r2SCAN predicts that ScGeO in #129 has a phonon-limited resistivity at 300 K along the most conductive direction (r2SCAN, with any spin-orbit correction) of 8.61 uOhm cm.
r2SCAN predicts that Sc6MgB8N3 in P-3m1 (spin-orbit: if heavy) has a phonon-limited resistivity at 300 K along the most conductive direction (r2SCAN, with any spin-orbit correction) of 12.58 uOhm cm, a ratio of worst-direction to best-direction resistivity in r2SCAN, after any SOC correction of 6.19, a Ziman resistivity ρ$_e$-ph at T = 77 K (r²SCAN plus SOC correction, if any) of 0.49 uOhm cm, a relative temperature coefficient of the electron-phonon resistivity, d(ln ρ)/dT, at 300 K of 0.551 % per K, a Drude relaxation time at 300 K (r2SCAN, with any spin-orbit correction) of 23.2 fs and a bare plasma frequency from the r2SCAN functional, after any correction for spin-orbit effects of 3.48 eV.
r2SCAN predicts that PdCu$_3$ in #139 (spin-orbit: if heavy) has a phonon-limited resistivity at 300 K along the most conductive direction (r2SCAN, with any spin-orbit correction) of 3.54 uOhm cm, a ratio of worst-direction to best-direction resistivity in r2SCAN, after any SOC correction of 1.06, a Ziman resistivity ρ$_e$-ph at T = 77 K (r²SCAN plus SOC correction, if any) of 0.56 uOhm cm, a (1/ρ)(dρ/dT) of the phonon-limited resistivity at 300 K in r2SCAN with any SOC correction of 0.362 % per K, a Drude relaxation time at 300 K (r2SCAN, with any spin-orbit correction) of 39.1 fs and a bare plasma frequency from the r2SCAN functional, after any correction for spin-orbit effects of 5.89 eV.
r2SCAN gives NaSr$_2$C$_6$S$_2$ in #160 (spin-orbit: if heavy) a phonon-limited resistivity at 300 K along the most conductive direction (r2SCAN, with any spin-orbit correction) of 7.84 uOhm cm, a ratio of worst-direction to best-direction resistivity in r2SCAN, after any SOC correction of 892.42, a phonon-limited electrical resistivity at 77 K from the Ziman formula of 1.01 uOhm cm, a (1/ρ)(dρ/dT) of the phonon-limited resistivity at 300 K in r2SCAN with any SOC correction of 0.667 % per K, a Drude relaxation time at 300 K (r2SCAN, with any spin-orbit correction) of 37.1 fs and a bare plasma frequency from the r2SCAN functional, after any correction for spin-orbit effects of 3.35 eV.
r2SCAN predicts that Al2B3 in R-3m has a phonon-limited resistivity at 300 K along the most conductive direction (r2SCAN, with any spin-orbit correction) of 5.76 uOhm cm.
r2SCAN gives Zr5AlSi2N in C2/c (spin-orbit: if heavy) a phonon-limited resistivity at 300 K along the most conductive direction (r2SCAN, with any spin-orbit correction) of 92.08 uOhm cm, a ratio of worst-direction to best-direction resistivity in r2SCAN, after any SOC correction of 1.77, a Ziman resistivity ρ$_e$-ph at T = 77 K (r²SCAN plus SOC correction, if any) of 17.95 uOhm cm, a (1/ρ)(dρ/dT) of the phonon-limited resistivity at 300 K in r2SCAN with any SOC correction of 0.369 % per K, a Drude relaxation time at 300 K (r2SCAN, with any spin-orbit correction) of 8.9 fs and a bare plasma frequency from the r2SCAN functional, after any correction for spin-orbit effects of 2.18 eV.
r2SCAN gives rock-salt InP in Fm-3m a phonon-limited resistivity at 300 K along the most conductive direction (r2SCAN, with any spin-orbit correction) of 40.39 uOhm cm.
r2SCAN gives Ti$_3$Nb$_2$N$_4$ in #164 (spin-orbit: if heavy) a phonon-limited resistivity at 300 K along the most conductive direction (r2SCAN, with any spin-orbit correction) of 30.23 uOhm cm, a ratio of worst-direction to best-direction resistivity in r2SCAN, after any SOC correction of 1.16, a phonon-limited electrical resistivity at 77 K from the Ziman formula of 2.80 uOhm cm, a (1/ρ)(dρ/dT) of the phonon-limited resistivity at 300 K in r2SCAN with any SOC correction of 0.423 % per K, a Drude relaxation time at 300 K (r2SCAN, with any spin-orbit correction) of 6.0 fs and a bare plasma frequency from the r2SCAN functional, after any correction for spin-orbit effects of 5.09 eV.
r2SCAN gives YTi3B8 in P6/mmm (spin-orbit: if heavy) a phonon-limited resistivity at 300 K along the most conductive direction (r2SCAN, with any spin-orbit correction) of 7.79 uOhm cm, a ratio of worst-direction to best-direction resistivity in r2SCAN, after any SOC correction of 1.64, a phonon-limited electrical resistivity at 77 K from the Ziman formula of 0.39 uOhm cm, a (1/ρ)(dρ/dT) of the phonon-limited resistivity at 300 K in r2SCAN with any SOC correction of 0.511 % per K, a Drude relaxation time at 300 K (r2SCAN, with any spin-orbit correction) of 32.1 fs and a bare plasma frequency from the r2SCAN functional, after any correction for spin-orbit effects of 4.13 eV.
r2SCAN predicts that L12 ScGa3 in Pm-3m (spin-orbit: if heavy) has a phonon-limited resistivity at 300 K along the most conductive direction (r2SCAN, with any spin-orbit correction) of 12.63 uOhm cm, a ratio of worst-direction to best-direction resistivity in r2SCAN, after any SOC correction of 1.00, a phonon-limited electrical resistivity at 77 K from the Ziman formula of 1.93 uOhm cm, a (1/ρ)(dρ/dT) of the phonon-limited resistivity at 300 K in r2SCAN with any SOC correction of 0.364 % per K, a Drude relaxation time at 300 K (r2SCAN, with any spin-orbit correction) of 7.6 fs and a bare plasma frequency from the r2SCAN functional, after any correction for spin-orbit effects of 7.13 eV.
r2SCAN gives C54 TiGe2 in Fddd (spin-orbit: if heavy) a phonon-limited resistivity at 300 K along the most conductive direction (r2SCAN, with any spin-orbit correction) of 12.93 uOhm cm, a ratio of worst-direction to best-direction resistivity in r2SCAN, after any SOC correction of 1.19, a phonon-limited electrical resistivity at 77 K from the Ziman formula of 1.72 uOhm cm, a (1/ρ)(dρ/dT) of the phonon-limited resistivity at 300 K in r2SCAN with any SOC correction of 0.378 % per K, a Drude relaxation time at 300 K (r2SCAN, with any spin-orbit correction) of 14.0 fs and a bare plasma frequency from the r2SCAN functional, after any correction for spin-orbit effects of 5.02 eV.
r2SCAN gives Sc$_2$B$_2$N in #166 (spin-orbit: if heavy) a phonon-limited resistivity at 300 K along the most conductive direction (r2SCAN, with any spin-orbit correction) of 15.49 uOhm cm, a ratio of worst-direction to best-direction resistivity in r2SCAN, after any SOC correction of 1.51, a Ziman resistivity ρ$_e$-ph at T = 77 K (r²SCAN plus SOC correction, if any) of 0.50 uOhm cm, a (1/ρ)(dρ/dT) of the phonon-limited resistivity at 300 K in r2SCAN with any SOC correction of 0.537 % per K, a Drude relaxation time at 300 K (r2SCAN, with any spin-orbit correction) of 18.9 fs and a bare plasma frequency from the r2SCAN functional, after any correction for spin-orbit effects of 3.85 eV.
r2SCAN gives MgV$_2$B$_6$ in #191 (spin-orbit: if heavy) a phonon-limited resistivity at 300 K along the most conductive direction (r2SCAN, with any spin-orbit correction) of 15.45 uOhm cm, a ratio of worst-direction to best-direction resistivity in r2SCAN, after any SOC correction of 2.71, a phonon-limited electrical resistivity at 77 K from the Ziman formula of 0.79 uOhm cm, a (1/ρ)(dρ/dT) of the phonon-limited resistivity at 300 K in r2SCAN with any SOC correction of 0.509 % per K, a Drude relaxation time at 300 K (r2SCAN, with any spin-orbit correction) of 13.0 fs and a bare plasma frequency from the r2SCAN functional, after any correction for spin-orbit effects of 4.38 eV.
r2SCAN gives Sc$_3$ZrN$_4$ in #221 (spin-orbit: if heavy) a phonon-limited resistivity at 300 K along the most conductive direction (r2SCAN, with any spin-orbit correction) of 11.78 uOhm cm, a ratio of worst-direction to best-direction resistivity in r2SCAN, after any SOC correction of 1.00, a phonon-limited electrical resistivity at 77 K from the Ziman formula of 0.46 uOhm cm, a (1/ρ)(dρ/dT) of the phonon-limited resistivity at 300 K in r2SCAN with any SOC correction of 0.521 % per K, a Drude relaxation time at 300 K (r2SCAN, with any spin-orbit correction) of 16.9 fs and a bare plasma frequency from the r2SCAN functional, after any correction for spin-orbit effects of 4.96 eV.
r2SCAN predicts that LaRu$_2$Ga$_2$B in #123 (spin-orbit: if heavy) has a phonon-limited resistivity at 300 K along the most conductive direction (r2SCAN, with any spin-orbit correction) of 26.58 uOhm cm, a ratio of worst-direction to best-direction resistivity in r2SCAN, after any SOC correction of 1.00, a Ziman resistivity ρ$_e$-ph at T = 77 K (r²SCAN plus SOC correction, if any) of 3.95 uOhm cm, a (1/ρ)(dρ/dT) of the phonon-limited resistivity at 300 K in r2SCAN with any SOC correction of 0.368 % per K, a Drude relaxation time at 300 K (r2SCAN, with any spin-orbit correction) of 25.1 fs and a bare plasma frequency from the r2SCAN functional, after any correction for spin-orbit effects of 2.71 eV.
r2SCAN predicts that ScCoB2 in Cmcm (spin-orbit: if heavy) has a phonon-limited resistivity at 300 K along the most conductive direction (r2SCAN, with any spin-orbit correction) of 13.01 uOhm cm, a ratio of worst-direction to best-direction resistivity in r2SCAN, after any SOC correction of 1.73, a Ziman resistivity ρ$_e$-ph at T = 77 K (r²SCAN plus SOC correction, if any) of 1.08 uOhm cm, a (1/ρ)(dρ/dT) of the phonon-limited resistivity at 300 K in r2SCAN with any SOC correction of 0.466 % per K, a Drude relaxation time at 300 K (r2SCAN, with any spin-orbit correction) of 15.2 fs and a bare plasma frequency from the r2SCAN functional, after any correction for spin-orbit effects of 4.23 eV.
r2SCAN predicts that Sr$_3$N in #167 (spin-orbit: if heavy) has a phonon-limited resistivity at 300 K along the most conductive direction (r2SCAN, with any spin-orbit correction) of 12.26 uOhm cm, a ratio of worst-direction to best-direction resistivity in r2SCAN, after any SOC correction of 2.40, a phonon-limited electrical resistivity at 77 K from the Ziman formula of 3.83 uOhm cm, a (1/ρ)(dρ/dT) of the phonon-limited resistivity at 300 K in r2SCAN with any SOC correction of 0.359 % per K, a Drude relaxation time at 300 K (r2SCAN, with any spin-orbit correction) of 30.8 fs and a bare plasma frequency from the r2SCAN functional, after any correction for spin-orbit effects of 2.82 eV.
r2SCAN gives B2 YRh (spin-orbit: if heavy) a phonon-limited resistivity at 300 K along the most conductive direction (r2SCAN, with any spin-orbit correction) of 5.93 uOhm cm, a ratio of worst-direction to best-direction resistivity in r2SCAN, after any SOC correction of 1.00, a phonon-limited electrical resistivity at 77 K from the Ziman formula of 1.14 uOhm cm, a (1/ρ)(dρ/dT) of the phonon-limited resistivity at 300 K in r2SCAN with any SOC correction of 0.350 % per K, a Drude relaxation time at 300 K (r2SCAN, with any spin-orbit correction) of 39.2 fs and a bare plasma frequency from the r2SCAN functional, after any correction for spin-orbit effects of 4.59 eV.
r2SCAN predicts that Mg$_2$Cu$_3$Zn in #166 (spin-orbit: if heavy) has a phonon-limited resistivity at 300 K along the most conductive direction (r2SCAN, with any spin-orbit correction) of 4.15 uOhm cm, a ratio of worst-direction to best-direction resistivity in r2SCAN, after any SOC correction of 1.30, a Ziman resistivity ρ$_e$-ph at T = 77 K (r²SCAN plus SOC correction, if any) of 0.72 uOhm cm, a (1/ρ)(dρ/dT) of the phonon-limited resistivity at 300 K in r2SCAN with any SOC correction of 0.366 % per K, a Drude relaxation time at 300 K (r2SCAN, with any spin-orbit correction) of 17.2 fs and a bare plasma frequency from the r2SCAN functional, after any correction for spin-orbit effects of 7.62 eV.
r2SCAN predicts that Zr$_2$TiN in #71 has a phonon-limited resistivity at 300 K along the most conductive direction (r2SCAN, with any spin-orbit correction) of 21.87 uOhm cm.
r2SCAN gives NbRu$_4$Ga$_3$ in #229 (spin-orbit: if heavy) a phonon-limited resistivity at 300 K along the most conductive direction (r2SCAN, with any spin-orbit correction) of 10.63 uOhm cm, a ratio of worst-direction to best-direction resistivity in r2SCAN, after any SOC correction of 1.00, a Ziman resistivity ρ$_e$-ph at T = 77 K (r²SCAN plus SOC correction, if any) of 1.51 uOhm cm, a (1/ρ)(dρ/dT) of the phonon-limited resistivity at 300 K in r2SCAN with any SOC correction of 0.366 % per K, a Drude relaxation time at 300 K (r2SCAN, with any spin-orbit correction) of 20.7 fs and a bare plasma frequency from the r2SCAN functional, after any correction for spin-orbit effects of 4.72 eV.
r2SCAN predicts that C15 CuBe$_2$ (spin-orbit: if heavy) has a phonon-limited resistivity at 300 K along the most conductive direction (r2SCAN, with any spin-orbit correction) of 4.78 uOhm cm, a ratio of worst-direction to best-direction resistivity in r2SCAN, after any SOC correction of 1.00, a Ziman resistivity ρ$_e$-ph at T = 77 K (r²SCAN plus SOC correction, if any) of 0.32 uOhm cm, a (1/ρ)(dρ/dT) of the phonon-limited resistivity at 300 K in r2SCAN with any SOC correction of 0.484 % per K, a Drude relaxation time at 300 K (r2SCAN, with any spin-orbit correction) of 29.5 fs and a bare plasma frequency from the r2SCAN functional, after any correction for spin-orbit effects of 5.89 eV.
r2SCAN gives Sc2AsSe in I41/amd (spin-orbit: if heavy) a phonon-limited resistivity at 300 K along the most conductive direction (r2SCAN, with any spin-orbit correction) of 18.11 uOhm cm, a ratio of worst-direction to best-direction resistivity in r2SCAN, after any SOC correction of 1.47, a Ziman resistivity ρ$_e$-ph at T = 77 K (r²SCAN plus SOC correction, if any) of 2.38 uOhm cm, a (1/ρ)(dρ/dT) of the phonon-limited resistivity at 300 K in r2SCAN with any SOC correction of 0.377 % per K, a Drude relaxation time at 300 K (r2SCAN, with any spin-orbit correction) of 12.7 fs and a bare plasma frequency from the r2SCAN functional, after any correction for spin-orbit effects of 4.36 eV.
r2SCAN gives Zr2CN in P63/mmc (spin-orbit: if heavy) a phonon-limited resistivity at 300 K along the most conductive direction (r2SCAN, with any spin-orbit correction) of 19.56 uOhm cm, a ratio of worst-direction to best-direction resistivity in r2SCAN, after any SOC correction of 1.38, a Ziman resistivity ρ$_e$-ph at T = 77 K (r²SCAN plus SOC correction, if any) of 1.47 uOhm cm, a (1/ρ)(dρ/dT) of the phonon-limited resistivity at 300 K in r2SCAN with any SOC correction of 0.478 % per K, a Drude relaxation time at 300 K (r2SCAN, with any spin-orbit correction) of 17.1 fs and a bare plasma frequency from the r2SCAN functional, after any correction for spin-orbit effects of 3.46 eV.
r2SCAN gives Cu$_2$SeS in #115 (spin-orbit: if heavy) a phonon-limited resistivity at 300 K along the most conductive direction (r2SCAN, with any spin-orbit correction) of 20.25 uOhm cm, a ratio of worst-direction to best-direction resistivity in r2SCAN, after any SOC correction of 1.37, a phonon-limited electrical resistivity at 77 K from the Ziman formula of 4.01 uOhm cm, a (1/ρ)(dρ/dT) of the phonon-limited resistivity at 300 K in r2SCAN with any SOC correction of 0.360 % per K, a Drude relaxation time at 300 K (r2SCAN, with any spin-orbit correction) of 8.0 fs and a bare plasma frequency from the r2SCAN functional, after any correction for spin-orbit effects of 5.23 eV.
r2SCAN predicts that CaCu$_2$Al in #194 (spin-orbit: if heavy) has a phonon-limited resistivity at 300 K along the most conductive direction (r2SCAN, with any spin-orbit correction) of 4.88 uOhm cm, a ratio of worst-direction to best-direction resistivity in r2SCAN, after any SOC correction of 4.93, a Ziman resistivity ρ$_e$-ph at T = 77 K (r²SCAN plus SOC correction, if any) of 1.03 uOhm cm, a (1/ρ)(dρ/dT) of the phonon-limited resistivity at 300 K in r2SCAN with any SOC correction of 0.366 % per K, a Drude relaxation time at 300 K (r2SCAN, with any spin-orbit correction) of 17.5 fs and a bare plasma frequency from the r2SCAN functional, after any correction for spin-orbit effects of 6.48 eV.
r2SCAN gives Sc$_3$BeB$_3$S in #156 (spin-orbit: if heavy) a phonon-limited resistivity at 300 K along the most conductive direction (r2SCAN, with any spin-orbit correction) of 28.55 uOhm cm, a ratio of worst-direction to best-direction resistivity in r2SCAN, after any SOC correction of 2.02, a Ziman resistivity ρ$_e$-ph at T = 77 K (r²SCAN plus SOC correction, if any) of 1.50 uOhm cm, a relative temperature coefficient of the electron-phonon resistivity, d(ln ρ)/dT, at 300 K of 0.494 % per K, a Drude relaxation time at 300 K (r2SCAN, with any spin-orbit correction) of 11.3 fs and a bare plasma frequency from the r2SCAN functional, after any correction for spin-orbit effects of 3.55 eV.
r2SCAN gives Ti$_3$CN in #12 (spin-orbit: if heavy) a phonon-limited resistivity at 300 K along the most conductive direction (r2SCAN, with any spin-orbit correction) of 21.34 uOhm cm, a ratio of worst-direction to best-direction resistivity in r2SCAN, after any SOC correction of 2.44, a phonon-limited electrical resistivity at 77 K from the Ziman formula of 1.67 uOhm cm, a (1/ρ)(dρ/dT) of the phonon-limited resistivity at 300 K in r2SCAN with any SOC correction of 0.477 % per K, a Drude relaxation time at 300 K (r2SCAN, with any spin-orbit correction) of 24.3 fs and a bare plasma frequency from the r2SCAN functional, after any correction for spin-orbit effects of 2.53 eV.
r2SCAN gives MgZrTiB6 in No. 183 (spin-orbit: if heavy) a phonon-limited resistivity at 300 K along the most conductive direction (r2SCAN, with any spin-orbit correction) of 5.71 uOhm cm, a ratio of worst-direction to best-direction resistivity in r2SCAN, after any SOC correction of 1.50, a Ziman resistivity ρ$_e$-ph at T = 77 K (r²SCAN plus SOC correction, if any) of 0.21 uOhm cm, a (1/ρ)(dρ/dT) of the phonon-limited resistivity at 300 K in r2SCAN with any SOC correction of 0.566 % per K, a Drude relaxation time at 300 K (r2SCAN, with any spin-orbit correction) of 51.2 fs and a bare plasma frequency from the r2SCAN functional, after any correction for spin-orbit effects of 3.86 eV.
r2SCAN predicts that Mg2Ni3Ge in R-3m (spin-orbit: if heavy) has a phonon-limited resistivity at 300 K along the most conductive direction (r2SCAN, with any spin-orbit correction) of 5.72 uOhm cm, a ratio of worst-direction to best-direction resistivity in r2SCAN, after any SOC correction of 3.70, a Ziman resistivity ρ$_e$-ph at T = 77 K (r²SCAN plus SOC correction, if any) of 1.43 uOhm cm, a (1/ρ)(dρ/dT) of the phonon-limited resistivity at 300 K in r2SCAN with any SOC correction of 0.374 % per K, a Drude relaxation time at 300 K of 26.8 fs and a plasma energy ħω_p (r2SCAN) of 4.05 eV.
r2SCAN predicts that Li5Cu2Ge2 in P-3m1 (spin-orbit: if heavy) has a phonon-limited resistivity at 300 K along the most conductive direction (r2SCAN, with any spin-orbit correction) of 7.29 uOhm cm, a ratio of worst-direction to best-direction resistivity in r2SCAN, after any SOC correction of 17.89, a phonon-limited electrical resistivity at 77 K from the Ziman formula of 1.48 uOhm cm, a (1/ρ)(dρ/dT) of the phonon-limited resistivity at 300 K in r2SCAN with any SOC correction of 0.382 % per K, a Drude relaxation time at 300 K (r2SCAN, with any spin-orbit correction) of 22.2 fs and a bare plasma frequency from the r2SCAN functional, after any correction for spin-orbit effects of 4.55 eV.
r2SCAN gives BaCu$_2$ in #191 (spin-orbit: if heavy) a phonon-limited resistivity at 300 K along the most conductive direction (r2SCAN, with any spin-orbit correction) of 15.07 uOhm cm, a ratio of worst-direction to best-direction resistivity in r2SCAN, after any SOC correction of 1.37, a Ziman resistivity ρ$_e$-ph at T = 77 K (r²SCAN plus SOC correction, if any) of 3.38 uOhm cm, a (1/ρ)(dρ/dT) of the phonon-limited resistivity at 300 K in r2SCAN with any SOC correction of 0.345 % per K, a Drude relaxation time at 300 K (r2SCAN, with any spin-orbit correction) of 17.3 fs and a plasma energy ħω_p (r2SCAN) of 4.13 eV.